First-principles data

V6Au in R-3
functional: PET-OMAD-S (machine-learned potential)
E_form: -0.04 eV per atom

Ca4AgPd3Zn2 in C2
functional: r²SCAN
E_form: -0.60 eV per atom

Cd5ZnSe3Te3 in Pm
functional: GGA-PBEsol
E_form: -0.45 eV per atom

WN2 in P6422
functional: HSE
remark: doubtful: it includes the strain energy of another functional's geometry
E_form: -0.13 eV per atom

TiHfC2 in R3m
functional: r²SCAN+rVV10
remark: doubtful: it includes the strain energy of another functional's geometry
E_form: -1.06 eV per atom

NbAlSrO5 in C2/c
functional: DFT-LDA
remark: doubtful: it includes the strain energy of another functional's geometry
E_form: -3.35 eV per atom

NbHf2VC4 in C2/m
functional: r²SCAN
remark: doubtful: it includes the strain energy of another functional's geometry
E_form: -0.86 eV per atom

InY4Se3 in I4/mmm
functional: WC
remark: doubtful: it includes the strain energy of another functional's geometry
E_form: -1.53 eV per atom

Co5Ta4 in I4/mmm
functional: r²SCAN
remark: doubtful: it includes the strain energy of another functional's geometry
E_form: -0.03 eV per atom

Sn2PdAg7Au2 in Cm
functional: HSE
E_form: -0.08 eV per atom

ZnMg3Ba4Ge4 in Imm2
functional: r²SCAN+D3(BJ)-ATM
remark: doubtful: it includes the strain energy of another functional's geometry
E_form: -0.56 eV per atom

Mn4VFeGe2N2 in I422
functional: r²SCAN
remark: doubtful
E_form: -0.33 eV per atom

HgZn2Cd3O6 in C2/m
functional: PBEsol+D3
E_form: -1.17 eV per atom

Pb2CaO2Cl2 in C2/m
functional: vdW-DF2
E_form: -2.12 eV per atom

V2Nb2Zr3HfN8 in P1
functional: HSE
E_form: -1.46 eV per atom

ZnZr2HfP in Cmc21
functional: rVV10+SOC
remark: doubtful: it relaxed to a cell whose proportions differ from the given one's by over 8%
E_form: -0.59 eV per atom

Ni5CuSc5Mg in Cm
functional: r²SCAN
E_form: -0.40 eV per atom

AgCuTiF8 in P3m1
functional: mBEEF
E_form: -2.41 eV per atom

Sn3S5Se in P31m
functional: r²SCAN+D3(BJ)-ATM+SOC
remark: doubtful: it includes the strain energy of another functional's geometry
E_form: -0.55 eV per atom

Rh3CoMg4Si2 in Amm2
functional: DFT-LDA
remark: doubtful: it includes the strain energy of another functional's geometry
E_form: -0.56 eV per atom

In2ScYN4 in P4mm
functional: MS0
remark: doubtful: it includes the strain energy of another functional's geometry
E_form: -0.82 eV per atom

IrMo3Zr2 in P63/mmc
functional: r²SCAN
E_form: -0.38 eV per atom

Ge2SiN4 in R3m
functional: r²SCAN+D3(BJ)
remark: doubtful: it includes the strain energy of another functional's geometry
E_form: -0.43 eV per atom

VMnInF6 in P312
functional: GGA-PBEsol
E_form: -2.34 eV per atom

Ga3AlCa4O10 in C2
functional: N12
remark: doubtful: it includes the strain energy of another functional's geometry
E_form: -2.55 eV per atom

Au6Ag5Cu in Immm
functional: r²SCAN+rVV10
E_form: -0.06 eV per atom

SrMg5In2 in Immm
functional: GGA-PBEsol
remark: doubtful: it relaxed to a cell whose proportions differ from the given one's by over 8%
E_form: -0.18 eV per atom

FeCoTe4 in P2/m, sheet, 1 layer
functional: HSE
remark: doubtful: it includes the strain energy of another functional's geometry
E_form: -0.10 eV per atom

Cs2Sr2STe2 in C2/m
functional: MS2
remark: doubtful: it includes the strain energy of another functional's geometry
E_form: -1.51 eV per atom

Sn2Ge4Te5S in Pm
functional: r²SCAN
remark: doubtful: it includes the strain energy of another functional's geometry
E_form: -0.09 eV per atom

A15 GaNb3
functional: SCAN
remark: doubtful: it includes the strain energy of another functional's geometry
E_form: -0.27 eV per atom

NbTa3Sc4O16 in C2
functional: r²SCAN
E_form: -3.47 eV per atom